When He trapped at a vacancy in Ni in Fm-3m (ferromagnetic, He next to 12 Ni) is calculated with r²SCAN on rescaled RPBE geometries (remark: not checked against measurements; this functional tends to overestimate metals' moments), the binding energy of interstitial He to the vacancy (positive if they attract, without zero-point energy) is 2.79 eV and the binding energy of interstitial He to the vacancy (positive if they attract, with zero-point energy from RPBE) is 2.79 eV.